Simulation summary

With r²SCAN with half a core hole, we obtain for an O atom (neighbours Ga at 1.85 Å (which has 4 O), In at 2.08 Å (5 O), In at 2.09 Å (5 O)) in underdense amorphous InGaZnO4 of density 5.53 g/cm³ (undefected host, quenched structure no. 3, broadening width 1 eV, energies corrected to reproduce the experimental peak in ZnO) (remark: such values missed their lab check; a learned potential made the glass) an onset of the O K-edge absorption (where the cross-section reaches 0.25 Mb) of 531.67 eV, a centroid of the O K-edge absorption (over 528 to 548 eV) of 538.96 eV, a peak energy of the O K-edge absorption (1st of 4 peaks) of 534.8 eV, a peak energy of the O K-edge absorption (2nd of 4 peaks) of 537.2 eV, a peak energy of the O K-edge absorption (3rd of 4 peaks) of 538.7 eV and a peak energy of the O K-edge absorption (4th of 4 peaks) of 544.0 eV.
With r²SCAN with half a core hole, we obtain for an O atom (neighbours Zn at 1.96 Å (which has 4 O), In at 2.12 Å (5 O), In at 2.13 Å (5 O), In at 2.23 Å (5 O); 3.53 Å from the defect) at an O vacancy (charge +2; the missing O was bonded to 4 In; nearest metals In at 1.8 Å, In at 2.3 Å, In at 2.7 Å, In at 2.7 Å and In at 3.4 Å) in amorphous In-Zn oxide (In:Zn = 1:1) (1 eV broadening, energy scale calibrated to ZnO's measured peak) (remark: such values missed their lab check; a learned potential made the glass; the structure isn't a minimum in HSE06; includes a lasting rearrangement of the glass) an onset of the O K-edge absorption (where the cross-section reaches 0.25 Mb) of 531.80 eV, a centroid of the O K-edge absorption (over 528 to 548 eV) of 538.64 eV, a peak energy of the O K-edge absorption (1st of 2 peaks) of 533.6 eV and a peak energy of the O K-edge absorption (2nd of 2 peaks) of 538.5 eV.